Computed values

crystal, system, theory, remark, vacuum-level shift on going from the negatively to the positively polarised face [eV]
"freestanding Hf₀.₅Zr₀.₅O₂ membrane with (001) faces and 6 cation layers, derived from the polar oIII polymorph (Pca2_1)", "polar c axis, alternating Hf and Zr planes, 2 H₂O adsorbed on each surface per 26 Å² cell, surfaces labeled by the as-cut polarization", r2SCAN+rVV10, "not checked against measurements; the film left that phase as it relaxed, and what it became depends on the search; sensitive to the arrangement of H", -0.44
"freestanding ZrO₂ membrane with (101) faces and 7 cation layers, derived from the polar oIII polymorph (Pca2_1)", "polar axis [001], no adsorbates", LDA on r2SCAN+rVV10 geometries, not checked against measurements; it may have no barrier to the lower form; only metastable, -1.67
"freestanding HfO₂ membrane with (111) faces and 5 cation layers, derived from the polar oIII polymorph (Pca2_1)", "c-axis polarization, 3 HCl added to each side of the slab, in-plane cell area 45 Å²", r2SCAN on r2SCAN+rVV10 geometries, not checked against measurements; sensitive to the arrangement of H, -2.32